Calculated properties

Task: estimate the mBEEF result for a FrHPo(010) slab [Amm2] (6.2 Å film) (remark: doubtful: it includes the strain energy of another functional's geometry).
Answer: surface energy 0.13 J/m²

Task: estimate the r²SCAN result for Sr2Ca2MgCdP4 [Cm].
Answer: density 3.425 g/cm³, mean distance to the nearest neighbour 2.748 Å, lattice constant a 16.70 Å, lattice constant b 4.274 Å, lattice constant c 7.012 Å and β of the conventional cell 90.17 °

Task: estimate the r²SCAN result for neutral boron at an interstitial site (B_i) in HfTi2AlN [Cmcm] (30-atom cell).
Answer: density of states within about 0.4 eV of the Fermi level 0.509 states/eV per atom

Q: What does r²SCAN give for a neutral vacancy on the strontium sublattice (V_Sr) in Sr4Au3Bi [I4/mmm] (32-atom cell) (remark: doubtful: the result may have an error that comes from the set-up or the analysis)?
A: The mean outward shift of the defect site's first shell of neighbours is 0.058 Å.

Q: What does r²SCAN give for neutral copper at an interstitial site (Cu_i) in Sr2MnGaO5 [Ima2] (36-atom cell, from the pure elements)?
A: The formation energy is 2.14 eV.

Q: What does TM give for Co7Ge4 [P-6m2]?
A: The density of states within about 0.4 eV of the Fermi level is 1.034 states/eV per atom, the spin polarisation near the Fermi level is -27.33 % and the largest spin moment on one atom is 1.111 μB.

Q: What does r²SCAN give for phosphorus at the antimony position (P_Sb) (site 1 of 3) in Ca2TiPd3Sb4 [C222] (1 in 12) (remark: doubtful)?
A: The net spin moment of the cell is 1.388 μB and the largest spin moment on one atom is 0.490 μB.

Q: What does PBEsol+DMFT give for an IrCo2(001) slab [C2/m] (17.5 Å film)?
A: The largest lasting moment of a d shell in the paramagnet is 0.922 μB, the largest instantaneous moment of a d shell is 1.687 μB and the mass enhancement of the quasiparticles is 2.027.

Q: What does MACE-MPA-0 (machine-learned potential) give for LaRhNiAl2 [P4/nmm]?
A: The volume is 18.3 Å³ per atom.

Task: estimate the r²SCAN+rVV10 result for neutral sulfur on the indium site (S_In) in Sc4InC2S [P-6m2] (32-atom cell).
Answer: density of states within about 0.4 eV of the Fermi level 0.239 states/eV per atom

Task: estimate the HSE12s result for ScPt4Al3 [R-3m].
Answer: theoretical band gap 0.00 eV

Task: estimate the PBEsol result for a BaSr4Ca8(100) slab [C2/m] (12.6 Å film).
Answer: density of states within about 0.2 eV of the Fermi level 1.366 states/eV per atom